Simulation summary

When the Sn₄As₃/AlGaN₂(000-1) metal-semiconductor junction is calculated with r2SCAN with HSE06 band edges (remark: this method failed its lab check), the n-type SBH is 1.64 eV and the p-type SBH is 2.54 eV.
We ran r2SCAN+rVV10 with HSE06 band edges on P63/mmc Ti(10-11) on F-43m TiCoSb(110) (remark: this method failed a lab check: a barrier's change between two metals on one substrate) and found that its n-type SBH is 0.43 eV and its p-type SBH is 0.97 eV.